DFT results

Q: What does DD-r²SCAN give for substitutional Ag on the Si site in alpha-quartz silicon(IV) oxide (net magnetization 1 μB (q = -2), 0 μB (q = -3), metastable geometry for q = -2) (remark: an unsure charge correction)?
A: The (−2/−3) charge transition level above the VBM is 7.75 eV and the (−2/−3) charge transition level below the CBM is 2.83 eV.